Formula, System, Method, Remark, Result
reaction Mo(CH2CHCH2)Cp(CO)2* → MoCp(CO)2* + CH2CHCH2* on Mo(110) precovered with 1.1 (Cp) per nm², 1.75 nm² of surface per periodic cell, harmonic transition-state theory on optB88-vdW//rev-vdW-DF2, "the same calculation in rev-vdW-DF2 missed its lab check on clean surfaces' barriers; it may split as it lands; the saddle has no imaginary mode on a rigid slab; may be too fast, as any rise to the separated fragments isn't counted", log10 kf(200 °C) in s⁻¹ 12.2; log10 kf(300 °C) in s⁻¹ 12.3; log10 kf(400 °C) in s⁻¹ 12.4
dissociation of adsorbed CHC into adsorbed C2 and H on CN-precovered Ru(0001) (3.9 CN per nm²), 1.02 nm² of surface per periodic cell, harmonic transition-state theory on rev-vdW-DF2, this method missed its lab check on clean surfaces' barriers, "log10 kf(200 °C) in s⁻¹ -0.4; log10 kf(300 °C) in s⁻¹ 2.1; log10 kf(400 °C) in s⁻¹ 3.8; log10 kb (s⁻¹ per site, unit coverages) at 300 °C 7.7"
"reaction SiHF2(a) → SiHF(a) + F(a) on PtSi(011), Si termination, b < a < c axis convention", -, harmonic transition-state theory on RPBE//rev-vdW-DF2, -, "log10 kf(200 °C) in s⁻¹ 3.2; log10 kf(300 °C) in s⁻¹ 4.8; log10 kf(400 °C) in s⁻¹ 5.9; log10 kb (s⁻¹ per site, unit coverages) at 300 °C 4.5"
reaction cyclo[CH(SiH3)CHCHCHCH]* → (Cp)* + SiH3* on Si/Ti-terminated C54-TiSi2(131) (axes a < b < c), -, harmonic transition-state theory on r2SCAN+rVV10//rev-vdW-DF2, the same calculation in rev-vdW-DF2 missed its lab check on barriers, "log10 kf(200 °C) in s⁻¹ 7.1; log10 kf(300 °C) in s⁻¹ 8.2; log10 kf(400 °C) in s⁻¹ 9.0; log10 kb (s⁻¹ per site, unit coverages) at 300 °C -3.8; log10 of the reaction probability per gas-surface collision at 300 °C 0.0"
SiI3CH3(ads) → SiI2CH3(ads) + I(ads) on the Cu(111) surface, -, harmonic transition-state theory on rev-vdW-DF2, this method missed its lab check on barriers, "log10 kf(200 °C) in s⁻¹ 12.8; log10 kf(300 °C) in s⁻¹ 12.9; log10 kf(400 °C) in s⁻¹ 13.0; log10 kb (s⁻¹ per site, unit coverages) at 300 °C 7.4; log10 of the reaction probability per gas-surface collision at 300 °C 0.0"
CH3N(C)CH2(ads) → CH3NC(ads) + CH2(ads) on Ir(111), -, harmonic transition-state theory on rev-vdW-DF2, "this method missed its lab check on barriers; the barrier may be too low, as DFT didn't follow the whole path", "log10 kf(200 °C) in s⁻¹ 5.6; log10 kf(300 °C) in s⁻¹ 7.1; log10 kf(400 °C) in s⁻¹ 8.1; log10 kb (s⁻¹ per site, unit coverages) at 300 °C 4.5"
the reaction Ti(NH2)I4* → Ti(HI)(NH)I3* on N/Ti-terminated TiN(100), -, harmonic transition-state theory on r2SCAN+rVV10//rev-vdW-DF2, the same calculation in rev-vdW-DF2 missed its lab check on barriers; further bonds break past the saddle, "log10 kf(200 °C) in s⁻¹ 0.9; log10 kf(300 °C) in s⁻¹ 3.0; log10 kf(400 °C) in s⁻¹ 4.5; log10(k_−1/s⁻¹), reverse step, T = 300 °C 10.5"
the reaction CH3OH* + Cl* → CH3O* + HCl* on Rh(211), -, harmonic transition-state theory on r2SCAN+rVV10//rev-vdW-DF2, "the same calculation in rev-vdW-DF2 missed its lab check on barriers; freeing the products takes more than this barrier; only an estimate, as no saddle converged; the slab's lower magnetic state isn't used; a reactant or product has no intact minimum", log10 of the forward rate constant in site⁻¹ s⁻¹ at 200 °C and unit coverages -0.4; log10 of the forward rate constant in site⁻¹ s⁻¹ at 300 °C and unit coverages 2.0; log10 of the forward rate constant in site⁻¹ s⁻¹ at 400 °C and unit coverages 3.7
AlBrI_ad → AlBr_ad + I_ad on Al-terminated γ-TiAl (110), -, harmonic transition-state theory on r2SCAN+rVV10//rev-vdW-DF2, the same calculation in rev-vdW-DF2 missed its lab check on barriers; the slab's lower magnetic state isn't used, "log10 kf(200 °C) in s⁻¹ 9.9; log10 kf(300 °C) in s⁻¹ 10.3; log10 kf(400 °C) in s⁻¹ 10.7; log10 kb (s⁻¹ per site, unit coverages) at 300 °C 11.7"
the reaction Al(CH3)2Cl* → Al(CH3)Cl* + CH3* on Al/Co-terminated CoAl(110), -, harmonic transition-state theory on RPBE//rev-vdW-DF2, it probably has a faster way to split, "log10 kf(200 °C) in s⁻¹ 8.6; log10 kf(300 °C) in s⁻¹ 9.2; log10 kf(400 °C) in s⁻¹ 9.6; log10 kb (s⁻¹ per site, unit coverages) at 300 °C 4.9; log10 of the reaction probability per gas-surface collision at 300 °C -3.9"
reaction cyclo[CH2CHCHCHCHCH]* → C6H6* + H* on Si-terminated tetragonal WSi2(112), -, harmonic transition-state theory on r2SCAN+rVV10//rev-vdW-DF2, the same calculation in rev-vdW-DF2 missed its lab check on barriers, "log10 kf(200 °C) in s⁻¹ 6.7; log10 kf(300 °C) in s⁻¹ 8.1; log10 kf(400 °C) in s⁻¹ 9.1; log10 kb (s⁻¹ per site, unit coverages) at 300 °C 3.9"
surface reaction Si2H6* + I* → SiH3SiH2* + HI* on the Si-terminated (112) surface of tetragonal MoSi2, -, harmonic transition-state theory on r2SCAN+rVV10//rev-vdW-DF2, the same calculation in rev-vdW-DF2 missed its lab check on barriers, "log10 of the forward rate constant in site⁻¹ s⁻¹ at 200 °C and unit coverages 1.0; log10 of the forward rate constant in site⁻¹ s⁻¹ at 300 °C and unit coverages 2.9; log10 of the forward rate constant in site⁻¹ s⁻¹ at 400 °C and unit coverages 4.2; log10 kb (s⁻¹ per site, unit coverages) at 300 °C 8.3"
the reaction CO* → C* + O* on Si-terminated IrSi(011) (axes b < a < c), -, harmonic transition-state theory on optB88-vdW//rev-vdW-DF2, the same calculation in rev-vdW-DF2 missed its lab check on barriers, "log10 kf(200 °C) in s⁻¹ -11.9; log10 kf(300 °C) in s⁻¹ -7.6; log10 kf(400 °C) in s⁻¹ -4.6; log10 kb (s⁻¹ per site, unit coverages) at 300 °C 8.9; log10 of the reaction probability per gas-surface collision at 300 °C -11.7"